{"formula": "Si diffusion along the Σ11 (113)[1-10] symmetric tilt grain boundary in fcc Rh", "xc": "DFT (PBEsol)", "remark": "the same calculation in r2SCAN missed its lab check", "total activation energy for diffusion along [1-10] [eV]": 2.83, "total activation energy for diffusion along [33-2] [eV]": 3.11, "activation energy in the easiest direction minus the bulk value [eV]": -0.41, "ΔQ + E_seg for the direction of lowest activation energy, with ΔQ = Q_gb − Q_bulk [eV]": -0.72}
{"formula": "aqueous cleavage of the Si-O bond of Si(OH)2-O in the ring Si(OH)2O(SiH2O)4 (a cluster model of SiO2) by HF with HCl", "case": "1 M pre-complexed etchant, +3 explicit H2O, associative route", "xc": "PBE0-D3(BJ)/SMD//B3LYP-D4", "remark": "this method missed its lab check", "effective activation Gibbs energy at 25 °C (maximum rise above the lowest preceding minimum, reactants included) [kJ mol⁻¹]": 62.3, "log10 of the pseudo-first-order Eyring rate constant per bond in s⁻¹ at 25 °C and 1 mol/L preassociated etchant": 1.9}
{"formula": "amorphous oxide with a metal composition of In:Ga:Zn = 2:3:1", "case": "O atom (bonded to 1 In and 2 Ga; 2.74 Å from the defect) (the lower in coupling of 2 such) at interstitial H (charge -1; as H on metal; nearest metals In at 1.9 Å, In at 2.0 Å, Ga at 3.0 Å, Ga at 3.2 Å and In at 3.4 Å)", "xc": "r2SCAN meta-GGA", "remark": "such values missed their lab check; a learned potential made the glass; the structure isn't a minimum in HSE06; usually not the lowest form at this charge", "¹⁷O quadrupole coupling constant (C_Q) [MHz]": 3.74, "electric field gradient asymmetry parameter": 0.55}
{"formula": "α-arsenic triselenide", "case": "Pd substituting for As, 4e site, 3-fold Se coordination, ⟨d⟩ = 2.42 Å", "xc": "r2SCAN+rVV10", "distance between Pd and its nearest neighbor Se in the +1 charge state [Å]": 2.46, "displacement of Pd from the lattice site in charge state +1 [Å]": 0.54, "distance between Pd and its nearest neighbor Se in the 0 charge state [Å]": 2.48, "displacement of Pd from the lattice site in charge state 0 [Å]": 0.46, "distance between Pd and its nearest neighbor Se in the -3 charge state [Å]": 2.41, "displacement of Pd from the lattice site in charge state -3 [Å]": 1.25}
{"formula": "4H-silicon carbide", "case": "pair made of a vacancy on the Si sublattice and S substituting for C, 4H polytype, charge 0, spin 1, on the hexagonal site of C and the hexagonal site of Si, about Cs symmetry, nucleus: Si with 4 C at 1.83 to 1.91 Å, 1.83 Å from the atom with the most spin, mean of 2 alike, the lower in isotropic coupling's size of 2 such", "xc": "DD-PBE0 on HSE06 geometries", "net spin within the atom's Voronoi cell [electrons]": 0.010}
{"formula": "diamond-cubic germanium", "case": "pair made of a Ge vacancy and substitutional N, at the measured lattice, charge 0, spin 1/2, about Cs symmetry, nucleus: Ge with 3 Ge at 2.47 to 2.55 Å, 3.53 Å from the atom with the most spin, mean of 2 alike", "xc": "r2SCAN on HSE06 geometries", "remark": "probably depends on the cell's size; sensitive to the k-mesh", "net spin within the atom's Voronoi cell [electrons]": 0.039}
{"formula": "InAl7N8", "sg": "Cm", "case": "Sc on Al's site, an ordered alloy, on the 2a site with 4 N neighbours at a mean 1.91 Å", "xc": "HSE06 hybrid DFT", "only stable charge state q [e]": 0.00}
{"formula": "CoSi2 (cobalt disilicide)", "sg": "Fm-3m, cubic", "case": "randomly placed S atoms on Si sites, c = 2.9/100 per lattice site, or 4% relative to Si sites only", "xc": "DFT (PBEsol)", "closest S···S contact [Å]": 2.84, "closest S···Co contact [Å]": 2.18, "closest S···Si contact [Å]": 2.64, "closest Co···Co contact [Å]": 3.44, "closest Co···Si contact [Å]": 2.24, "closest Si···Si contact [Å]": 2.53}
{"formula": "Ru-substituted 2H-MoSe2 (P63/mmc, 4.17% of Mo replaced, N_Ru = 6.7×10²⁰ cm⁻³)", "case": "bulk, neutral dopants in a periodic supercell, pristine r2SCAN+rVV10 lattice constants, C2v site symmetry, SOC neglected", "xc": "TASK on r2SCAN+rVV10 geometries", "remark": "not checked against measurements; another form is close in energy, and other methods may prefer it; other states lie between the host-like edges", "theoretical Δ(E_C − E_V) on doping for the host-like band edges [eV]": 0.056}
{"formula": "fluorinated hexagonal (wurtzite) ZnO(10-10) with a surface F density of 11.9 nm⁻²", "case": "C atom (in C5HF6O2; bonded to O and 2 C; one of 2 alike) of reacted hexafluoroacetylacetone (enol) (split into C5HF6O2 (on Zn) and H (on O)), adsorbed at a surface density of 0.75 × 10¹⁴ per cm²", "xc": "HSE06 ΔSCF on r2SCAN+rVV10 geometries", "remark": "not checked against measurements; the surface is metastable, as it has a lower form; other products may be lower; less sure, as electrons probably drifted into a level that the hole pulls down", "core-level C 1s binding-energy shift (relative to C bonded to O and 2 C in gaseous Hhfac, a mean over 2 such atoms) [eV]": -0.52}
{"formula": "thermal Ir ALD process (precursor: (1,5-cyclooctadiene)(ethylcyclopentadienyl)iridium(I), reactant: NH3, substrate: Ir(100))", "case": "doses: 10 Pa for 2 s then 100 Pa for 10 s, with 5 s purges, cod: 1,5-cyclooctadiene", "xc": "a mean-field microkinetic model on rev-vdW-DF2 (worse than guessing on published processes)", "remark": "this model missed its lab check; the model has no sink for the precursor's carbon, so any that stays limits growth; rests on which adsorbates are assumed to crowd each other; the precursor may go on decomposing, so the real window may end far lower; near this end, the cycles swing, perhaps falsely, and their mean is taken", "bottom of the ALD process temperature window, scan of 50–400 °C [°C]": 375}
{"formula": "clean anatase TiO2(101)", "case": "reaction Ti(CH3COO)* + CH3COOH(g) → Ti(CH3COO)2* + H* (on O) at a top Ti atom (originally bonded to 5 O), 1.55 nm^2 surface supercell", "xc": "RPBE//r2SCAN+rVV10", "remark": "not checked against measurements; a state may be metastable", "reaction energy of the ligand's uptake [eV]": 0.13}
{"formula": "Cu (copper)", "sg": "Fm-3m, cubic", "case": "Br interstitial migration, via a kick-out step in which Br replaces a lattice Cu atom", "xc": "r2SCAN meta-GGA", "remark": "not checked against measurements; the small cell strains the interstitial, raising its energy; the small cell strains the saddle, raising its energy; one hop wasn't confirmed by a DFT saddle, so a barrier may be higher", "migration barrier for 3D diffusion without ZPE correction [eV]": 0.39, "zero-point-corrected energy barrier to three-dimensional migration [eV]": 0.37}
{"formula": "α-quartz silica", "sg": "P3221, trigonal", "case": "pair made of interstitial H and S substituting for O, total spin moment of 0 μB in the +1 charge state and 1 μB in the 0 charge state, with a metastable structure in the 0 charge state", "xc": "DD-r2SCAN", "remark": "a lower electronic state was found; one charge is never the lowest (negative U); such values missed their lab check", "Franck–Condon relaxation energy in charge state +1 after a vertical transition from charge state 0 [eV]": 4.72, "Franck–Condon relaxation energy in charge state 0 after a vertical transition from charge state +1 [eV]": 2.34}
{"formula": "AlAs (F-43m) at 6.25% Te occupancy of the As site (1.4×10²¹ Te atoms per cm³)", "case": "neutral dopants arranged periodically, fixed undoped r2SCAN cell, without spin-orbit interaction", "xc": "HSE06 on r2SCAN geometries", "remark": "this method missed its lab check", "theoretical change in E_g on adding as many electrons to the undoped host in jellium [eV]": -0.069, "optical effective mass m*_opt of the dopant-free host with as many extra electrons and a uniform neutralizing background [m_0]": 0.417, "Drude plasma frequency of the pristine host with the same electron concentration and a uniform compensating background [eV]": 2.13}
{"formula": "amorphous InGaO_x (In/Ga = 1/5)", "case": "O atom (bonded to 3 In and 1 Ga; 3.13 Å from the defect) at an O vacancy holding two H (charge +2; as one H on metal and a hydroxyl; the missing O was bonded to 1 In and 2 Ga; nearest metals Ga at 1.8 Å, Ga at 1.9 Å, In at 2.3 Å, Ga at 3.1 Å and Ga at 3.3 Å)", "xc": "LAK on r2SCAN geometries", "remark": "such values missed their lab check; a learned potential made the glass", "¹⁷O quadrupole coupling constant (C_Q) [MHz]": 2.39}
{"formula": "zircon-type ZrSiO4", "case": "pair made of interstitial H and F substituting for O, charge -1, spin 1/2, about C1 symmetry, nucleus: Zr with 7 O at 2.19 to 2.35 Å and 1 F at 2.30 Å, with the most spin", "xc": "DD-PBE0 on HSE06 geometries", "remark": "hardly checked against measurements for such a metal; the orbital term is left out, and may be large; the isotropic part lacks core polarization", "Zr-91 spin-dipolar hyperfine constant A_dip (A∥ = A_iso + 2A_dip) [MHz]": 24.1}
{"formula": "amorphous GaZnO_x (Ga/Zn = 5/1)", "case": "Zn atom (bonded to 4 O; 3.05 Å from the defect) at interstitial H (charge +1; as a hydroxyl; nearest metals Ga at 2.4 Å, Zn at 2.6 Å, Ga at 2.6 Å, Zn at 3.1 Å and Ga at 3.1 Å)", "xc": "LAK on r2SCAN geometries", "remark": "such values missed their lab check; a learned potential made the glass; includes a lasting rearrangement of the glass", "⁶⁷Zn quadrupole coupling constant (C_Q) [MHz]": -15.0}
{"formula": "rhombohedral lanthanum aluminate", "case": "interstitial Ru", "xc": "G0W0 from r2SCAN + r2SCAN relaxation energies", "remark": "a lower state may be missing; less sure for a partly filled d or f shell; r2SCAN misplaces the host's 4f levels; the host's gap may be too narrow; not converged with the cell's size; not checked against measurements", "(+/0) thermodynamic transition level above the valence band edge [eV]": 3.11}
{"formula": "Al-doped tetragonal (P42/nmc) Hf0.25Zr0.75O2 with Al on 6.25% of cation sites and compensating vacancies on 1.56% of O sites", "case": "fully relaxed, single Zr23Hf7Al2O63 SQS", "xc": "r2SCAN meta-GGA", "remark": "not checked against measurements; the cell is held, and may deform if free", "mean electronic dielectric constant": 4.86}
{"formula": "gaseous RuH(PF3)4", "case": "name: hydridotetrakis(trifluorophosphine)ruthenium", "xc": "G0W0@ωB97X-D3(BJ)//ωB97X-D3(BJ)", "remark": "not checked against measurements", "electron binding energy of occupied level 13, numbered downward from the highest with degenerate levels taken together [eV]": 16.1, "electron binding energy of occupied level 14, numbered downward from the highest with degenerate levels taken together [eV]": 16.5, "electron binding energy of occupied level 15, numbered downward from the highest with degenerate levels taken together [eV]": 16.8, "electron binding energy of occupied level 16, numbered downward from the highest with degenerate levels taken together [eV]": 17.7, "electron binding energy of occupied level 17, numbered downward from the highest with degenerate levels taken together [eV]": 18.8, "electron binding energy of occupied level 18, numbered downward from the highest with degenerate levels taken together [eV]": 19.4}
{"formula": "amorphous In-Ga-Zn oxide (In:Ga:Zn = 2:1:3)", "case": "Zn atom (bonded to 4 O; 3.13 Å from the defect) at an O vacancy holding two H (charge 0; as two H on metals; the missing O was bonded to 3 In and 1 Zn; nearest metals In at 2.0 Å, In at 2.1 Å, Zn at 2.5 Å, In at 2.6 Å and Zn at 3.2 Å)", "xc": "HSE06 on r2SCAN geometries", "remark": "such values missed their lab check; a learned potential made the glass", "⁶⁷Zn quadrupole coupling constant (C_Q) [MHz]": -14.1}
{"formula": "a parallel bilayer of MoSi2N4 in AbBcBbA BcCaCcB stacking", "case": "at -2% biaxial strain, sites lettered from the bottom, anions in capitals", "xc": "optB86b-vdW", "remark": "not checked against measurements", "VBM energy with the top-side vacuum level set to zero [eV]": -5.681, "conduction band minimum relative to the top vacuum level [eV]": -3.556}
{"formula": "amorphous oxide with a metal composition of In:Ga:Zn = 2:1:1", "case": "O atom (bonded to 1 In, 1 Ga and 1 Zn; 1.80 Å from the defect) at interstitial H (charge +1; as a hydroxyl; nearest metals Zn at 2.5 Å, In at 2.5 Å, Ga at 2.7 Å, In at 2.7 Å and In at 2.9 Å)", "xc": "r2SCAN meta-GGA", "remark": "such values missed their lab check; a learned potential made the glass; includes a lasting rearrangement of the glass", "¹⁷O quadrupole coupling constant (C_Q) [MHz]": 4.65, "electric field gradient asymmetry parameter": 0.85}
{"formula": "amorphous In-Zn oxide (In:Zn = 2:1)", "case": "O atom (bonded to 1 In and 3 Zn; 2.77 Å from the defect) at interstitial H (charge +1; as a hydroxyl; nearest metals In at 2.6 Å, In at 2.6 Å, In at 2.7 Å, Zn at 2.8 Å and Zn at 2.9 Å)", "xc": "LAK on r2SCAN geometries", "remark": "such values missed their lab check; a learned potential made the glass", "¹⁷O quadrupole coupling constant (C_Q) [MHz]": 2.18}
{"formula": "slab model of the orthorhombic Pca21 Hf0.5Zr0.5O2 (010) surface (free-standing, 6 cation layers)", "case": "c-axis polarization, alternating hafnium and zirconium planes, HCl uptake of 2 per 27 Å² per side", "xc": "r2SCAN+rVV10", "remark": "not checked against measurements; the bare film is only metastable", "energy of adsorption on the initially bare film, per HCl (negative when energetically favoured) [eV]": -2.060}
{"formula": "the reaction CH3CH2I* → CH2CH2I* + H* on Mo(110) precovered with 1.7 C6H6 per nm²", "case": "1.75 nm² cell", "xc": "RPBE//rev-vdW-DF2", "remark": "the saddle is mainly another motion than the bond's breaking; a reactant or product has no intact minimum; further bonds break past the saddle", "activation barrier relative to the adsorbed reactant [eV]": 0.14}
{"formula": "substitutional defect Lu_W in an unsupported 2H-WS2 sheet one monolayer thick", "xc": "HSE06 hybrid DFT", "remark": "such values missed their lab check", "(-/2-) thermodynamic transition level above the valence band edge [eV]": 2.09, "(-/2-) thermodynamic transition level below the conduction band edge [eV]": 0.27, "charge-state transition energy E(-1/-2) on the absolute vacuum scale [eV]": -4.02}
{"formula": "amorphous oxide with a metal composition of In:Ga:Zn = 5:1:6", "case": "In atom (bonded to 6 O at 2.11 to 2.34 Å), defect-free quenched configuration #5", "xc": "r2SCAN meta-GGA", "remark": "such values missed their lab check, which had only other elements; a learned potential made the glass", "¹¹⁵In nuclear quadrupole coupling constant (C_Q) [MHz]": 188, "electric field gradient asymmetry parameter": 0.45}
{"formula": "a single Sb adatom at an A step (with a square microfacet) of Co(0001)", "xc": "RPBE", "energy change for attachment to the step from the lower terrace, relative to the terrace site [eV]": -0.675}
{"formula": "the gas-phase ion-pair formation e⁻ + GaMe3(py) → GaMe3⁻ + pyridine⁺ + e⁻", "case": "py: pyridine", "xc": "ωB97M-V//ωB97X-D3(BJ)", "remark": "not checked against measurements", "thermodynamic threshold energy at 0 K [eV]": 10.08}
{"formula": "Si2CN4 (silicon carbodiimide nitride)", "sg": "Aea2, orthorhombic", "case": "Ir substituting for Si", "xc": "G0W0 from r2SCAN + r2SCAN relaxation energies", "remark": "spin-orbit coupling matters here, and is left out; less sure for a partly filled d or f shell; a charge may not be stable; an unsure finite-size correction; the carriers may be the host's own; the host's gap may be too narrow; not converged with the cell's size; not checked against measurements", "(3-/4-) thermodynamic transition level above the valence band edge [eV]": 6.28}